First-principles data

LaCuSe2 (space group P21/c), P substituting for Se (3-fold site), 1 in 16 / r2SCAN meta-GGA / substitution energy: 1.6 eV
KCaCl3 (space group Cmcm), strontium-for-calcium substitution, 1 in 6 / r2SCAN meta-GGA / substitution energy: -0.1 eV
Pb8S3Se4Te (space group P4/mmm), bromine-for-selenium substitution (site 2 of 2), 1 in 8 / HSE06 hybrid DFT (remark: doubtful: it includes the strain energy of another functional's geometry) / substitution energy: 0.4 eV
TlCoF6 (space group R-3), scandium-for-cobalt substitution, 1 in 4 / r2SCAN meta-GGA (remark: doubtful: the cell's symmetry or starting geometry may have kept it from a lower structure) / substitution energy: -9.2 eV
Heusler TiCo2Al (space group Fm-3m), Re substituting for Al, 1 in 8 / r2SCAN meta-GGA / substitution energy: 1.6 eV
HfTi2B4 (space group Immm), vanadium-for-titanium substitution, 1 in 10 / r2SCAN meta-GGA / substitution energy: 0.2 eV
alpha-Ti3AlC2, nickel-for-aluminum substitution, 1 in 8 / DFT (PBEsol) / substitution energy: 1.5 eV
YGe (space group Pnma), aluminum-for-germanium substitution, 1 in 16 / r2SCAN meta-GGA / substitution energy: 0.7 eV
α-NiMoO4 (space group C2/m), Pd substituting for Ni (site 2 of 2), 1 in 4 / DFT (PBEsol) / substitution energy: 2.0 eV
Nb2BGe (space group P63/mmc), silicon-for-germanium substitution, 1 in 8 / DFT (PBEsol) (remark: doubtful) / substitution energy: 0.0 eV
Ti5MnIr6 (space group P2/m), vanadium-for-titanium substitution (next to 8 Ir and 4 Ti), 1 in 10 / HSE06 hybrid DFT (remark: not the ground state; doubtful: it includes the strain energy of another functional's geometry) / substitution energy: 0.2 eV
trigonal silver fulminate (AgNCO) (space group R-3), lithium-for-silver substitution, 1 in 6 / rSCAN (remark: doubtful: it includes the strain energy of another functional's geometry) / substitution energy: -2.5 eV
NbMo3S3Se5 (space group Cm), chlorine-for-sulfur substitution (next to 2 Mo and 1 Nb), 1 in 6 / r2SCAN+rVV10 (remark: doubtful: it includes the strain energy of another functional's geometry) / substitution energy: -0.4 eV
VPdNi4 (space group F-43m), zinc-for-palladium substitution, 1 in 4 / r2SCAN meta-GGA / substitution energy: 0.0 eV
AgNO3 (space group R-3c), mercury-for-silver substitution, 1 in 6 / DFT (PBEsol) / substitution energy: 0.7 eV
Zr3PtPd2Zn3 (space group P31m), silver-for-palladium substitution, 1 in 6 / DFT-LDA (remark: doubtful: it includes the strain energy of another functional's geometry) / substitution energy: 1.5 eV
Ti5TaIr2 (space group P-4m2), nickel-for-iridium substitution, 1 in 8 / r2SCAN meta-GGA / substitution energy: 1.8 eV
wurtzite-derived Mg2PN3, niobium-for-magnesium substitution, 1 in 12 / r2SCAN meta-GGA / substitution energy: 3.8 eV
ScBiRu2O6 (space group R3), hafnium-for-scandium substitution, 1 in 4 / HSE06 hybrid DFT (remark: doubtful: it includes the strain energy of another functional's geometry) / substitution energy: -0.2 eV
Sr2Cu4ZnSi3 (space group C222), Ge substituting for Si (4-fold site), 1 in 9 / OFR2 (remark: doubtful: it includes the strain energy of another functional's geometry) / substitution energy: -0.1 eV
Cu2HgGeSe2Te2 (space group C2), thallium-for-mercury substitution, 1 in 4 / HSE06 hybrid DFT / substitution energy: 0.6 eV
Sn4BiTe5 (space group I4/m), Se substituting for Te (next to 1 Bi and 5 Sn), 1 in 15 / HSE06 hybrid DFT / substitution energy: -0.1 eV
La6CoTe2 (space group P31m), strontium-for-lanthanum substitution (13-fold site), 1 in 18 / r2SCAN meta-GGA (remark: doubtful: the cells may differ in a second way, such as a distortion that only some of them made, so their differences needn't come from the stated change) / substitution energy: 0.4 eV
Zr2TiS6 (space group P-3m1), nitrogen-for-sulfur substitution (site 2 of 3), 1 in 24 / DFT-LDA (remark: doubtful: it includes the strain energy of another functional's geometry) / substitution energy: 1.1 eV
Zr3Co8In (space group P3m1), Fe substituting for Co (site 2 of 4), 1 in 24 / r2SCAN meta-GGA / substitution energy: 0.0 eV
YFeSi (space group P4/nmm), lanthanum-for-yttrium substitution, 1 in 8 / BLYP (remark: doubtful: it includes the strain energy of another functional's geometry) / substitution energy: 0.4 eV
hR24-WB3 (space group R-3m), phosphorus-for-boron substitution, 1 in 24 / rMS-RPBEl (remark: doubtful: it includes the strain energy of another functional's geometry) / substitution energy: 2.6 eV
SrNi4O8 (space group R-3m), aluminum-for-oxygen substitution (site 2 of 2), 1 in 16 / DFT (PBEsol) / substitution energy: -1.6 eV
ZrNbW4 (space group F-43m), iron-for-tungsten substitution, 1 in 16 / OFR2 (remark: doubtful: it includes the strain energy of another functional's geometry) / substitution energy: 0.5 eV
Ag2HgSnS2Te2 (space group C2), arsenic-for-sulfur substitution, 1 in 8 / MACE-MPA-0 (machine-learned potential) / substitution energy: 0.8 eV
MgSc2CSn (space group P2/m), zinc-for-magnesium substitution, 1 in 6 / DFT (PBEsol) / substitution energy: 0.6 eV
LaYBi (space group I4/mmm), zirconium-for-lanthanum substitution, 1 in 10 / r2SCAN+SOC (remark: doubtful: it includes the strain energy of another functional's geometry) / substitution energy: 0.8 eV